With r²SCAN, we obtain for the P_Si-Ti_Si complex in β-silicon nitride (ground-state configuration in each charge state) (remark: not checked against measurements) a trace of the relaxation volume tensor for q = -2, E_F at the VBM of 11.5 Å^3 and a relaxation volume in charge state -2 with the Fermi level at the conduction band minimum of 6.8 Å^3. With r²SCAN, we obtain for Si on C's site next to vanadium (V, which isn't a vacancy) on Si's site in 4H-SiC (P63mc) (in its lowest form at each charge) (remark: not checked against measurements) a defect relaxation volume for q = 0 of 16.8 Å^3, a slope of the defect formation energy versus biaxial strain in the (001) plane (tensile positive) for charge state 0 of -554 meV/%, a strain derivative of the defect formation energy for uniaxial stress along [100] (tensile strain positive), charge state 0, minimum over defect orientations of -222 meV/% and a strain derivative of the defect formation energy for uniaxial stress along [100] (tensile strain positive), charge state 0, maximum over defect orientations of -220 meV/%. With r²SCAN, we obtain for an Ag_Ge center in diamond-cubic germanium (ground-state configuration in each charge state) (remark: the spin is unsure) a trace of the relaxation volume tensor for q = +1, E_F at the VBM of 5.5 Å^3, a relaxation volume in charge state +1 with the Fermi level at the conduction band minimum of 13.0 Å^3, a lowest (most negative or least positive) strain derivative of the formation energy among defect orientations, (001) biaxial tension, charge state +1, Fermi level at the valence band maximum of -97 meV/%, a maximum dE_f/dε over defect orientations for biaxial tensile strain in the (001) plane, q = +1, E_F at the VBM of 97 meV/%, a rate of change of the formation energy with uniaxial-stress tensile strain along [110], q = +1, Fermi energy at the valence band edge, lowest value over orientations of -47 meV/% and a formation energy change per unit tensile strain under [110] uniaxial stress, highest value over orientations, q = +1, E_F at the valence band maximum of 47 meV/%. With PBEsol, we obtain for the Y_In-V_In complex in zinc-blende indium(III) phosphide (at the energy minimum of the migration path) (remark: a rival form or path lies close; the same calculation in r2SCAN missed its lab check) a trace of the relaxation volume tensor for q = -3, E_F at the VBM of -18.7 Å^3 and a relaxation volume in charge state -3 with the Fermi level at the conduction band minimum of -57.3 Å^3. Calculations on the Y_Al-Zr_Al complex in alpha-aluminium oxide (R-3c) (ground-state configuration in each charge state) with DD-r²SCAN (remark: not checked against measurements) yield a defect relaxation volume for q = 0 of 25.7 Å^3. Calculations on interstitial F in Nb4N3 (I4/mmm) (another low site, F next to 6 Nb and 12 N, 2.07 Å from the nearest ideal Nb site) with r²SCAN (remark: rough, from a coarse k-mesh) yield a relaxation volume of 7.3 Å^3. With r²SCAN, we obtain for a Ni_Al center in rhombohedral lanthanum aluminum oxide (ground-state configuration in each charge state) (remark: rough, as the host's stress is far from linear; not checked against measurements) a trace of the relaxation volume tensor for q = -1, E_F at the VBM of 7.0 Å^3 and a relaxation volume in charge state -1 with the Fermi level at the conduction band minimum of 8.0 Å^3. Calculations on the F_O-S_O complex in monoclinic hafnium dioxide (ground-state configuration in each charge state) with r²SCAN (remark: not checked against measurements) yield a trace of the relaxation volume tensor for q = -1, E_F at the VBM of 15.5 Å^3, a relaxation volume in charge state -1 with the Fermi level at the conduction band minimum of 14.7 Å^3, a dE_f/dε_∥ ((001) biaxial strain, tension positive, charge state -1, E_F = E_VBM) of -151 meV/% and a first derivative of the defect formation energy with respect to tensile strain, [100] uniaxial stress, q = -1, Fermi level pinned at the top of the valence band of -160 meV/%.